First-principles data

acid hydrolysis of the Si–N bond in the SiCN cluster model Si(NH₂)₃-NHSi(CH₃)₃ by aqueous H₃O⁺ (3 further explicit waters, etchant at 1 mol/L, associative path) was studied in PBE0-D3(BJ)/SMD//B3LYP-D4 (remark: this method missed its lab check; probably overstates the barrier, as another protonated group would leave first; ωB97M-V's Si-N barriers are far below those from measured etch rates), where its free energy of activation ΔG_act (25 °C, max. rise from reactants or any prior minimum) equals 49.0 kJ mol⁻¹ and its log10 of the Eyring rate constant per bond (s⁻¹) at 25 °C and 1 M etchant equals 4.2. Within DFT-LDA, Y-substituted Al₀.₈₃Sc₀.₁₇N in the zinc blende structure, with an Y cation site fraction of 4.17% (stress-free, one quasi-random Al38Sc8Y2N48 cell) (remark: not checked against measurements) is found to have an energy referenced to the wurtzite polymorph of 80.1 meV per formula unit. Within rev-vdW-DF2, the reaction CH3CHCH* → CH3CCH* + H* on Hf/N-terminated HfN(100) (remark: the program warned about an electronic state) is found to have a C–H distance in the transition state, breaking bond of 1.61 Å, a ν_imag of the transition state (magnitude, slab frozen) of 754 cm^-1, a Q_ads^TS (Bader, net) of -1.37 e and a zero-point energy contribution to the forward activation barrier of -0.16 eV. Within DFT (PBEsol), polar orthorhombic (Pca21) ZrO₂ with Ti on 12.5% of the cation sites ((111) film at 0% biaxial strain, one quasi-random Zr28Ti4O64 cell) (remark: not checked against measurements) is found to have an average low-frequency dielectric constant at constant strain of 32.0, an out-of-plane static relative permittivity of the film, strain-clamped of 30.4, a mean electronic dielectric constant of 5.77, a κ along the long axis a (static, fixed strain) of 25.6, an ε_b at fixed strain (static) of 34.9 and a κ along the polar axis c (static, fixed strain) of 35.3. Iron on the carbon site in 3C-carborundum was studied in HSE06 hybrid DFT (remark: less sure for a partly filled d or f shell; this method missed its lab check), where its (3+/2+) defect level above the top of the valence band equals 0.43 eV, its (3+/2+) defect level below the bottom of the conduction band equals 1.79 eV, its (2+/+) defect level above the top of the valence band equals 1.16 eV, its (2+/+) defect level below the bottom of the conduction band equals 1.07 eV, its (+/0) defect level above the top of the valence band equals 1.91 eV and its (+/0) defect level below the bottom of the conduction band equals 0.32 eV. Within LAK on r2SCAN geometries, an O atom (bonded to 1 In and 2 Ga at 1.80 to 2.09 Å) in a-InGaO (In:Ga = 1:1) (defect-free, quenched sample 1) (remark: such values missed their lab check; a learned potential made the glass) is found to have a C_Q(¹⁷O) of 2.76 MHz. an Al₂O₃/SiO₂ bilayer on Si(001) (interface 3, the second interface of SiO2 with Al2O3) was studied in HSE06 hybrid DFT (remark: one small model of the interface; this method missed its lab check), where its valence band maximum of amorphous SiO₂ relative to that of amorphous Al₂O₃ equals -0.48 eV and its E_CBM(a-Al₂O₃) − E_CBM(a-SiO₂) equals -1.56 eV. The reaction N-H* + B2H6 → N-B2H5* + H2 (first ligand exchange) on β-Si₃N₄(0001) surface with 6.0 NH₂/nm² and 6.0 NH/nm² (1.50 nm² cell) was studied in ωB97M-V//r2SCAN+rVV10 with a CCSD(T) cluster correction (remark: not checked against measurements; other bonds change too), where its overall reaction energy, from separated reactants to separated products equals -0.65 eV, its energy change from separated reactants to products still adsorbed on the surface equals -0.72 eV and its ΔE_des of the gaseous product equals 0.07 eV.